Computed values

TiW4 (Fmmm), +1.6% biaxial strain in the (001) plane by PBE => density of states within about 0.2 eV of the Fermi level 0.702 states/eV per atom, energy relative to the unstrained cell 11.64 meV/atom, mean in-plane stress, positive in tension 6.825 GPa
BaRbI₃ (Pnma, No. 62) by PBEsol => volume 45.0 Å³ per atom
MoNbTa₂P₄ (P3m1, No. 156), +4.5% biaxial strain in the (0001) plane, other dimensions held by r²SCAN => mean distance to the nearest neighbour 2.572 Å, shortest distance from Mo to its first shell of neighbours 2.537 Å, longest distance from Mo to its first shell of neighbours 2.539 Å
Al₂Sc₃Y₂N₇ (R3m, No. 160), +1% biaxial strain in the (0001) plane, other dimensions held by PBEsol => mean distance to the nearest neighbour 2.234 Å, shortest distance from Y to its first shell of neighbours 2.350 Å, longest distance from Y to its first shell of neighbours 2.357 Å